magnesium copper aluminum telluride (MgCuAlTe3) (Cm) by r²SCAN → modulus of rigidity (Hill average) 20.35 GPa, aggregate Young's modulus Y (VRH) 53.49 GPa, Poisson's ratio from the Hill-averaged bulk and shear moduli 0.314, isotropic aggregate VP 4.010 km s⁻¹, isotropic aggregate VS 2.086 km s⁻¹
ordered Sc0.6Ga0.4N (I-4m2) by optPBE-vdW (remark: doubtful) → average electron effective mass 0.91 m₀
magnesium chloride (MgCl2), nanosheet, biaxial strain ε∥ = -0.5% by GGA-PBEsol → E_vac − E_CBM 2.12 eV
AlBNAs (P3m1) by GGA-PBEsol → electronic DOS in a window of about ±0.4 eV centered on the Fermi energy 0.139 states/eV per atom